Computed values

- gas-phase ion-pair formation e⁻ + AlHMeCl → AlHMe⁺ + Cl⁻ + e⁻: PBE0-D3(BJ)//ωB97X-D3(BJ) (remark: not checked against measurements) thermochemical threshold at 0 K 8.24 eV
- gas-phase reaction e + Si(OH)₄ → OH⁺ + Si(OH)₃ + 2e: CCSD(T)//ωB97X-D3(BJ) (remark: not checked against measurements) thermochemical threshold at 0 K 18.85 eV